| formula | case | functional | remark | thermochemical reaction threshold ΔE(0 K) [eV] |
|---|---|---|---|---|
| gas-phase dissociative ionization e⁻ + GeCl2(NHMe2) → GeCl(NHMe2) + Cl⁺ + 2 e⁻ | - | CCSD(T)//ωB97X-D3(BJ) | not checked against measurements | 17.06 |
| gas-phase dissociative ionization ZrCl3(hfac) + e⁻ → ZrCl3 + hfac⁺ (rearranged) + 2 e⁻ | hfac: hexafluoroacetylacetonato | ωB97M-V//ωB97X-D3(BJ) | not checked against measurements | 15.04 |
| gas-phase ion-pair formation e⁻ + Ti(tBu)(OMe)3 → Ti(OMe)3⁻ + tBu⁺ + e⁻ | - | PBE0-D3(BJ)//ωB97X-D3(BJ) | not checked against measurements | 8.77 |
| electron-impact cracking of GeCl3(NCO) gas to GeCl2(NCO)⁺ + Cl + 2e⁻ | - | CCSD(T)//ωB97X-D3(BJ) | not checked against measurements | 12.20 |
| gas-phase dissociative ionization e⁻ + Sn(dmae)2 → Sn(dmae)⁺ + dmae + 2 e⁻ | dmae: 2-dimethylaminoethoxo | PBE0-D3(BJ)//ωB97X-D3(BJ) | not checked against measurements | 9.18 |
| gas-phase ion-pair formation e⁻ + BBr3(PMe3) → BBr3⁻ + PMe3⁺ + e⁻ | - | CCSD(T)//ωB97X-D3(BJ) | not checked against measurements | 8.49 |
| gas-phase dissociative electron attachment e⁻ + AuCl(PMe3) → AuCl⁻ + PMe3 | - | CCSD(T)//ωB97X-D3(BJ) | not checked against measurements | 0.98 |
| gas-phase dissociative ionization e⁻ + LaH(OEt)2 → La(OEt)2⁺ + H + 2 e⁻ | - | B2GP-PLYP-D3(BJ)//ωB97X-D3(BJ) | not checked against measurements | 7.40 |
| the gas-phase ion-pair formation e⁻ + CoCp(thf) → Co(thf)⁺ + Cp⁻ + e⁻ | thf: tetrahydrofuran | ωB97M-V//ωB97X-D3(BJ) | not checked against measurements | 7.26 |
| gas-phase dissociative electron attachment e⁻ + Co(CO)2(NO)(SMe2) → Co(CO)2(SMe2)⁻ + NO | - | PBE0-D3(BJ)//ωB97X-D3(BJ) | not checked against measurements; the double hybrid and the other functionals disagree | 1.13 |
| the gas-phase dissociative ionization e⁻ + W(C2Me2)(CO)5 → W(CO)5⁺ + MeC≡CMe + 2 e⁻ | C2Me2: 2-butyne | ωB97M-V//ωB97X-D3(BJ) | not checked against measurements; far from the other functionals | 9.29 |
| gas-phase ion-pair formation e⁻ + WCl4(OiPr)2 → WCl3(OiPr)2⁺ + Cl⁻ + e⁻ | - | PBE0-D3(BJ)//ωB97X-D3(BJ) | not checked against measurements | 6.19 |
| gas-phase ion-pair formation e⁻ + TiH(iPr)3 → Ti(iPr)3⁺ (rearranged) + H⁻ + e⁻ | - | r2SCAN-D4//ωB97X-D3(BJ) | not checked against measurements | 7.24 |
| gas-phase dissociative ionization e⁻ + Zr(SiH3)(NMe2)3 → Zr(NMe2)3⁺ + SiH3 + 2 e⁻ | - | B2GP-PLYP-D3(BJ)//ωB97X-D3(BJ) | not checked against measurements | 8.02 |
| the gas-phase ion-pair formation e⁻ + TeMe(OSiMe3) → Te(OSiMe3)⁻ + CH3⁺ + e⁻ | - | PBE0-D3(BJ)//ωB97X-D3(BJ) | not checked against measurements | 10.28 |
| gas-phase dissociative electron attachment e⁻ + SiCl3(iPr-amd) → SiCl3⁻ + iPr-amd | iPr-amd: N,N'-diisopropylacetamidinato | ωB97M-V//ωB97X-D3(BJ) | not checked against measurements | 1.34 |